First-principles data

In3Al2N5 (Imm2) was studied in DFT-r2SCAN, where its formation energy from the elements equals -0.65 eV/atom.